First-principles data

rhombohedral GaAl<sub>4</sub>P<sub>2</sub>Sb<sub>3</sub> (R3m) was studied in GGA-PBEsol, where its B<sub>0</sub> equals 63 GPa.
Within rigid-ion Morse (force field), Sn2SiGeO8 (Immm) is found to have a B<sub>0</sub> of 253 GPa.